adsorbed H2O on Al/Ru-terminated RuAl(110) / rev-vdW-DF2 / shortest adsorbate-to-substrate O–Ru bond distance 2.34 Å / O–H bond length in the adsorbate 0.97 Å